First-principles data

1. orthorhombic Nb6NaO15F in No. 38: HSE06 total magnetic moment per atom 0.00 μ_B/atom
2. NaAlH4 in P21/c: HSE06 calculated E_g 4.43 eV
3. orthorhombic Hf2Yb3O7 in No. 36: HSE06 total magnetic moment per atom 0.00 μ_B/atom
4. Ba2Ag2ZnO2Se2 in Cmce: HSE06 calculated E_g 2.06 eV
5. cubic SnCuEr in No. 216: PBE E_form -0.59 eV/atom
6. hexagonal LiBC in No. 194: r2SCAN calculated smallest valence-to-conduction band separation at the same k-point 1.61 eV
7. hexagonal PbF2 in No. 194: G0W0 with spin-orbit coupling calculated E_g 5.97 eV; vs experiment: PbF2 (phase not stated): band gap 5.8 eV (300 K)
8. KInTe2 in I4/mcm, element: K: PBEsol, harmonic PBEsol frequency of the lowest zone-center optical mode (imaginary given as negative) 46 1/cm, highest Γ-point phonon frequency without LO-TO splitting (PBEsol) 184 1/cm, lowest phonon frequency at cell-doubling q-points (PBEsol, negative if imaginary) 26 1/cm, most negative phonon frequency (PBEsol, 0 if no imaginary modes) 0 1/cm, PBEsol highest phonon frequency ω_max 187 1/cm, mean vibrational frequency calculated with the PBEsol functional 96 1/cm
9. trigonal Ca2BaN2 in No. 164: r2SCANh total magnetic moment per atom 0.00 μ_B/atom
10. tetragonal NaOCN in No. 82: PBE volume per atom 18.9 Å³ per atom
11. LuPtSi in P-62m: r2SCAN E_form -1.18 eV/atom
12. orthorhombic AgRbPo in No. 62: r2SCAN+rVV10 E_form -0.58 eV/atom
13. tetragonal MnCsTe2 in No. 119: r2SCAN site magnetic moment (max.) 4.18 μB, magnetisation μ_0M 0.31 T, magnitude of the spin polarization at the Fermi level 100 %, E(lowest non-FM order) − E(FM) 25 meV per magnetic atom
14. monoclinic Ir2ScKO6 in No. 12: HSE06 calculated smallest valence-to-conduction band separation at the same k-point 1.36 eV
15. rhombohedral CuK3Te2 in No. 155: HSE06 under pressure (with r2SCAN's cells and pressures) HSE06 bandgap deformation potential dE_g/dlnV -2.43 eV, HSE06 volume deformation potential of the minimum direct band gap -2.93 eV
16. Rb2ZrO3 in P-62m: r2SCAN+rVV10 volume per atom 16.7 Å³ per atom